Computed values

YSc2Se3 in Immm was studied in r2SCAN meta-GGA, where its CIELAB lightness equals 72, its CIELAB red-green coordinate a* equals 4, its CIELAB b* (+ yellow, − blue) equals 49 and its CIELAB chroma equals 49.

CaRhF6 in R-3 was studied in r2SCAN meta-GGA, where its average rhodium spin moment with its induced spin polarisation included equals 1 Bohr magnetons.